Computed values

- Al9Ir3Mo7Pt3W2 [P1]: HSE06 density of states within about 0.4 eV of the Fermi energy 0.524 states/eV per atom, mixing energy relative to Mo3IrPtAl3 and W3IrPtAl3 in the P3 structure 0.376 meV atom⁻¹